Simulation summary

PBEsol gives Sc<sub>3</sub>InGa<sub>2</sub>N<sub>6</sub> (C2/m, #12) (remark: doubtful: it includes the strain energy of another functional's geometry) a ΔH<sub>mix</sub> relative to ScGaN<sub>2</sub> (P4/mmm) and ScInN<sub>2</sub> (P4/mmm) of 0.942 meV/atom.